Calculated properties

HSE06 (partly with r2SCAN force constants) + T-matrix and Boltzmann transport gives As in an interstitial position in c-BN (+3 charge state, excluding phonon scattering by free carriers) (remark: the same calculation in r2SCAN missed its lab check on dopants that give free carriers; the defect's scattering is probably a little low; rough, as it's largely extrapolated to long waves) a phonon thermal conductivity at 300 K and a defect density of 1 × 10²¹ cm⁻³ of 71.7 W/m·K.

r2SCAN + T-matrix and Boltzmann transport predicts that Bi on C's site in 4H-SiC in P63mc (4H polytype, hexagonal (h) C site, charge +1, no free-carrier scattering, 1e20 defects/cm³, averaged over directions) (remark: this method missed its lab check on dopants that give free carriers; the defect's scattering is probably a little low) has a lattice thermal conductivity at 300 K with defect scattering from force-constant changes only of 274 W/m·K.

PBEsol (partly with r2SCAN force constants) + T-matrix and Boltzmann transport predicts that Pt incorporated on the In sublattice in bixbyite In2O3 in Ia-3, no. 206 (In site with S6 symmetry, charge state +1, free-carrier scattering neglected, defect concentration 1 × 10²⁰ cm⁻³) (remark: the same calculation in r2SCAN missed its lab check on dopants that give free carriers; the defect's scattering is probably a little low) has a LTC at 300 K with a 20 nm boundary MFP of 3.47 W/m·K, a LTC at 300 K with a 100 nm boundary MFP of 5.76 W/m·K and a LTC at 300 K with a 1000 nm boundary MFP of 9.59 W/m·K.

PBEsol (partly with r2SCAN force constants) + T-matrix and Boltzmann transport predicts that Be on Ga's site in wurtzite GaN in P63mc (charge -1, no free-carrier scattering, 1e20 defects/cm³, averaged over directions) (remark: the same calculation in r2SCAN missed its lab check on dopants that give free carriers; the defect's scattering is probably a little low) has a lattice thermal conductivity at 300 K with defect scattering from force-constant changes only of 170 W/m·K.

r2SCAN + T-matrix and Boltzmann transport predicts that Ta incorporated on the Zn sublattice in B4 ZnO (direction-averaged, q = +3, n_def = 1e20 cm⁻³, carrier-phonon scattering not included) (remark: this method missed its lab check on dopants that give free carriers; the defect's scattering is probably a little low) has a lattice thermal conductivity at 300 K with defect scattering from force-constant changes only of 22.0 W/m·K.

PBEsol (partly with r2SCAN force constants) + T-matrix and Boltzmann transport gives Au incorporated on the Ga sublattice in zinc blende GaAs in F-43m, no. 216 (charge state -2, free-carrier scattering neglected, defect concentration 1 × 10²⁰ cm⁻³) (remark: the same calculation in r2SCAN missed its lab check on dopants that give free carriers; from a small supercell, whose images affect the defect strongly) a phonon thermal conductivity at 300 K with the defect's mass mismatch but unchanged force constants of 22.1 W/m·K.

r2SCAN + T-matrix and Boltzmann transport predicts that C on O's site in rutile SnO2 in P42/mnm (charge +4, C relaxed off the site, like an interstitial beside a vacancy, no free-carrier scattering, 1e20 defects/cm³) (remark: this method missed its lab check on dopants that give free carriers; the defect's scattering is probably a little low) has a lattice thermal conductivity perpendicular to the c axis at 300 K of 16.1 W/m·K and a κ_ph(300 K) along c of 23.6 W/m·K.

r2SCAN + T-matrix and Boltzmann transport predicts that a vacancy on Ga's site in α-Ga2O3 (charge state -3, free-carrier scattering neglected, defect concentration 1 × 10²⁰ cm⁻³) (remark: this method missed its lab check on dopants that give free carriers; the defect's scattering is probably a little low; the change in the bonds probably reaches beyond the atoms calculated; a lower structure may have been missed; this charge state may not be the stable one) has a lattice thermal conductivity perpendicular to the c axis at 300 K of 12.9 W/m·K and a κ_ph(300 K) along c of 13.6 W/m·K.

HSE06 (partly with r2SCAN force constants) + T-matrix and Boltzmann transport predicts that Ag on a lattice site in diamond cubic Si (charge state +1, free-carrier scattering neglected, defect concentration 1 × 10²⁰ cm⁻³) (remark: the same calculation in r2SCAN missed its lab check on dopants that give free carriers; may not be converged in the phonon mesh; rough, as its electronic state depends on the k-points; rough, as an atom is too loosely held to be harmonic; the force constants are rough) has a phonon thermal conductivity at 300 K with the defect's mass mismatch but unchanged force constants of 85.0 W/m·K and a lattice thermal conductivity at 300 K with defect scattering from force-constant changes only of 43.2 W/m·K.

HSE06 (partly with r2SCAN force constants) + T-matrix and Boltzmann transport predicts that Si incorporated on the Ge sublattice in rutile GeO2 in P42/mnm, no. 136 (neutral defect, directionally averaged) (remark: the same calculation in r2SCAN missed its lab check) has a lattice thermal conductivity at 300 K for a defect concentration of 1 × 10¹⁷ cm⁻³ of 52.5 W/m·K, a κ_L at 300 K with 1 × 10¹⁸ defects/cm³ of 52.4 W/m·K, a κ_L at 300 K with 1 × 10¹⁹ defects/cm³ of 52.0 W/m·K, a lattice thermal conductivity at 300 K for a defect concentration of 1 × 10²⁰ cm⁻³ of 48.7 W/m·K and a phonon thermal conductivity at 300 K and a defect density of 1 × 10²¹ cm⁻³ of 34.8 W/m·K.

PBEsol (partly with r2SCAN force constants) + T-matrix and Boltzmann transport gives Be on a lattice site in diamond-cubic Ge (-2 charge state, excluding phonon scattering by free carriers) (remark: the same calculation in r2SCAN missed its lab check on dopants that give free carriers; from a small supercell, whose images affect the defect strongly; the host's gap nearly or wholly closes in this functional) a lattice thermal conductivity at 300 K for a defect concentration of 1 × 10¹⁷ cm⁻³ of 49.9 W/m·K, a κ_L at 300 K with 1 × 10¹⁸ defects/cm³ of 49.8 W/m·K, a κ_L at 300 K with 1 × 10¹⁹ defects/cm³ of 48.4 W/m·K, a lattice thermal conductivity at 300 K for a defect concentration of 1 × 10²⁰ cm⁻³ of 39.7 W/m·K and a phonon thermal conductivity at 300 K and a defect density of 1 × 10²¹ cm⁻³ of 20.2 W/m·K.

r2SCAN + T-matrix and Boltzmann transport predicts that Ge incorporated on the In sublattice in ZnInGaO4 in R3m, no. 160 (ordered host, 1×10²⁰ defects per cm³ in charge state +1, excluding free-carrier scattering) (remark: this method missed its lab check on dopants that give free carriers; the defect's scattering is probably a little low; the real, disordered material conducts heat much less well) has a lattice thermal conductivity perpendicular to the c axis at 300 K of 25.0 W/m·K and a κ_ph(300 K) along c of 18.7 W/m·K.

r2SCAN + T-matrix and Boltzmann transport predicts that I incorporated on the P sublattice in zinc blende InP (charge state +2, free-carrier scattering neglected, defect concentration 1 × 10²⁰ cm⁻³) (remark: this method missed its lab check on dopants that give free carriers) has a phonon thermal conductivity at 300 K with the defect's mass mismatch but unchanged force constants of 32.3 W/m·K.

PBEsol (partly with r2SCAN force constants) + T-matrix and Boltzmann transport gives vanadium incorporated on the Mg sublattice in MgO in Fm-3m, no. 225 (charge state 0, 3 unpaired spins) (remark: the same calculation in r2SCAN missed its lab check; leaves out scattering by the defect's spin or reorientation) a lattice thermal conductivity at 300 K for a defect concentration of 1 × 10¹⁷ cm⁻³ of 54.2 W/m·K, a κ_L at 300 K with 1 × 10¹⁸ defects/cm³ of 54.2 W/m·K, a κ_L at 300 K with 1 × 10¹⁹ defects/cm³ of 53.5 W/m·K, a lattice thermal conductivity at 300 K for a defect concentration of 1 × 10²⁰ cm⁻³ of 48.7 W/m·K and a phonon thermal conductivity at 300 K and a defect density of 1 × 10²¹ cm⁻³ of 32.0 W/m·K.

r2SCAN + T-matrix and Boltzmann transport predicts that Hf incorporated on the B sublattice in cubic BP (off-centre Hf configuration with q = +1, phonon–electron scattering omitted) (remark: this method missed its lab check on dopants that give free carriers; rough, as it's largely extrapolated to long waves) has a phonon thermal conductivity at 300 K and a defect density of 1 × 10²¹ cm⁻³ of 24.6 W/m·K.

r2SCAN + T-matrix and Boltzmann transport predicts that Na incorporated on the Al sublattice in α-Al2O3 in R-3c, no. 167 (direction-averaged, q = -2, n_def = 1e20 cm⁻³, carrier-phonon scattering not included) (remark: this method missed its lab check on dopants that give free carriers) has a phonon thermal conductivity at 300 K with the defect's mass mismatch but unchanged force constants of 39.4 W/m·K.